Computed values

A substitutional As impurity at the O site (As_O) (site 4 of 4) in monoclinic strontium gallium oxide SrGa4O7 (space group No. 15) (1 in 14) was studied in r2SCAN, where its M_tot per cell equals 1 μB and its highest spin moment of any atom equals 0.357 μB.

A substitutional Na impurity at the Mg site (Na_Mg) in orthorhombic Mg2InSbN4 (space group No. 31) (1 in 16) was studied in PBEsol, where its M_tot per cell equals 1 μB and its highest spin moment of any atom equals 0.172 μB.

A substitutional Cl impurity at the Se site (Cl_Se) (site 4 of 5) in trigonal Ga7AlTe3Se5 (space group No. 156) (6.67% Cl) was studied in LDA (remark: doubtful), where its M_tot per cell equals 0.003 μB and its highest spin moment of any atom equals 0.000 μB.

Within PBEsol, a substitutional H impurity at the O site (H_O) in rhombohedral SrCa2TeO6 (space group No. 148) (1 in 18) is found to have a M_tot per cell of 1 μB and a highest spin moment of any atom of 0.137 μB.

Within r2SCAN, a substitutional Si impurity at the In site (Si_In) (site 1 of 2) in triclinic copper zinc indium sulfide CuZn3InS5 (space group No. 1) (1 in 4) is found to have a M_tot per cell of 1 μB and a highest spin moment of any atom of 0.247 μB.

Within r²SCAN+rVV10, Mn substituting for Cu in MgCu2SiS4 (space group Pmn21) (1 in 8) is found to have a M_tot per cell of 4 μB and a highest spin moment of any atom of 3.635 μB.

Within r2SCAN, a neutral Li-site vacancy (V_Li) in monoclinic lithium chromium sulfide LiCrS2 (space group No. 12) (32-atom cell) (remark: doubtful) is found to have a M_tot per cell of 0.000 μB and a highest spin moment of any atom of 2.654 μB.

A substitutional Mn impurity at the Si site (Mn_Si) in trigonal Mg2SiO4 (space group No. 164) (1 in 6) was studied in PBEsol+U, where its M_tot per cell equals 3 μB and its highest spin moment of any atom equals 2.957 μB.

Within mTASK, a neutral As vacancy (site 2 of 4) in B5SbAs4 (space group R3m) (30-atom cell) (remark: doubtful: the moment doesn't fit the electron count, so bands are partly filled on this k-mesh) is found to have a M_tot per cell of 1.25 μB and a highest spin moment of any atom of 0.330 μB.

Sb substituting for Hf in tetragonal SrHfO3 (space group I4/mcm) (1 in 6) was studied in r²SCAN+rVV10 (remark: doubtful: the moment doesn't fit the electron count, so bands are partly filled on this k-mesh), where its M_tot per cell equals 0.750 μB and its highest spin moment of any atom equals 0.170 μB.

A substitutional O impurity at the Cl site (O_Cl) (6-fold site) in monoclinic Tl5Cl3Br2 (space group No. 12) (16.7% O) was studied in r2SCAN, where its M_tot per cell equals 1 μB and its highest spin moment of any atom equals 0.488 μB.

Ti substituting for Sc (site 3 of 5) in Sc5InGaN7 (space group R3m) (20% Ti) was studied in mBEEF (remark: doubtful), where its M_tot per cell equals 0.156 μB and its highest spin moment of any atom equals 0.110 μB.